polar orthorhombic (Pca21) HfO2 with Er on 6.25% of the cation sites and compensating vacancies on 1.56% of the O sites, (111) film at -2% biaxial strain, one quasi-random Hf30Er2O63 cell by r²SCAN+rVV10 (remark: not checked against measurements; 4f levels left out) => calculated energy gap (counting any defect levels) 3.75 eV
tetragonal P42/nmc HfO2, lattice-matched to the polar phase's (011) plane under +2% biaxial strain, in its own preferred orientation by energy by r²SCAN+rVV10 (remark: the tetragonal cell is distorted, and is tetragonal only on average) => theoretical density 10.350 g/cm^3, effective polar-mode frequency 253 cm⁻¹
Al2Y (space group Fd-3m), r2SCAN structure by HSE06 + Boltzmann transport with a constant mean free path (remark: not checked against measurements) => transverse orbital magnetoresistance Δρ/ρ at Bλ = 100 T nm (averaged over three axes) 2.0 %, transverse orbital magnetoresistance Δρ/ρ at Bλ = 1000 T nm (averaged over three axes) 50 %, orbital LMR at B × MFP = 100 T nm (mean of three axes) 1.1 %, orbital LMR at B × MFP = 1000 T nm (mean of three axes) 15 %
the gas-phase dissociative electron attachment e⁻ + CH2(SiCl3)2 → SiCl3CH2 + SiCl3⁻, parent molecule: bis(trichlorosilyl)methane by ωB97M-V//ωB97X-D3(BJ) (remark: not checked against measurements) => thermochemical reaction threshold ΔE(0 K) 1.00 eV
gas-phase reaction TeCl(NH2)⁻ → TeCl⁻ + NH2 by ωB97M-V//ωB97X-D3(BJ) (remark: not checked against measurements) => dissociation energy at 0 K 1.52 eV
Lu- and Ta-codoped o-ZrO2 (Pca2₁), Lu at 6.25% and Ta at 6.25% of the cation sublattice, relaxed lattice parameters and positions (zero stress), one Zr28Lu2Ta2O64 SQS, no configurational averaging by DFT (LDA) => mean static dielectric constant at fixed strain 24.5, static relative permittivity εr along the long axis a at constant strain 21.4, constant-strain static dielectric constant, b-axis component 27.0, clamped static relative permittivity along the polar axis c 25.3
Al on Hf's site in a stack of monoclinic HfO2(001) between TaC(001) electrodes, 8.7 Å from the electrode's outer plane at interface 1, in the monoclinic HfO2, at a site bonded to 7 O, 7.5×10¹³ per cm² by DFT-HSE06 (remark: one site in one model) => defect charge q for the Fermi level at that of the electrode -1 e, ΔN_Bader of the electrode due to the defect (positive for electrons gained) -0.38, shortest interatomic distance from the Al atom to a bonded neighbor, O 1.84 Å, qB(Al), the net Bader charge 2.59 e
CHC* dissociation into CH* and C* on Rh(111) with 4.0 preadsorbed I atoms per nm², slab area 1.01 × 10⁻¹⁴ cm² per cell by harmonic transition-state theory on RPBE//rev-vdW-DF2 (remark: the saddle has no imaginary mode on a rigid slab; the barrier may be too low, as DFT didn't follow the whole path) => log10 of the forward rate constant in s⁻¹ at 200 °C 4.9, log10 of the forward rate constant in s⁻¹ at 300 °C 6.3, log10 of the forward rate constant in s⁻¹ at 400 °C 7.3, log10(k_rev/s⁻¹) at 300 °C, per site at unit coverages 3.3